First-principles data

r2SCAN+rVV10 run on zinc-blende ZnTe, point defect Ge_Zn finished: distance between Ge and its nearest neighbor Te in the +2 charge state = 2.64 angstrom, off-centre displacement of the Ge atom at charge +2 = 0.03 angstrom, distance between Ge and its nearest neighbor Zn in the -2 charge state = 2.40 angstrom, off-centre displacement of the Ge atom at charge -2 = 0.91 angstrom